First-principles data

According to rVV10, a neutral Ge vacancy (site 1 of 2) in GeNO2 (Pm) (32-atom cell) has a mean outward shift of the defect site's first shell of neighbours of -0.337 Å and a largest shift of a host atom of 0.454 Å.
At the r2SCAN+SOC level, a Hg$_\text{Zn}$ center (site 2 of 3) in Sr$_2$Zn$_4$In$_3$Ge (No. 21) (1 in 12) shows a density of states within about 0.4 eV of the Fermi level of 0.341 states/eV per atom.
According to r²SCAN, CaHf$_4$Zn$_5$(110) (No. 123) (7.0 Å film) has a density of states within about 0.2 eV of the Fermi level of 0.768 states/eV per atom.
According to r²SCAN, a (101)-oriented surface of YMn₂Ga₄ (I4/mmm, #139) (4.0-Å-thick slab) has a mean distance to the nearest neighbour of 2.607 Å, a distance between the film's outermost nuclei of 2.492 Å and a shortest distance between two atoms of 2.466 Å.